DFT results

According to DFT (LDA), a sheet of ZrTiS6 (remark: doubtful: it includes the strain energy of another functional's geometry) has a mixing energy relative to isostructural TiS₃ and ZrS₃ sheets of 18.18 meV atom⁻¹.